DFT results

r2SCAN run on monoclinic V2KRb2CsO7 (C2/m) finished: magnitude of the Rb quadrupole coupling constant = 9.09 MHz, frequency of the uppermost Rb NQR line = 4.68 MHz, zz component of the K electric-field-gradient tensor in its principal axis system = -3.32 ×10²¹ V/m², (V_xx − V_yy)/V_zz at the K site = 0.25, magnitude of the K quadrupole coupling constant = 4.84 MHz, frequency of the uppermost K NQR line = 2.45 MHz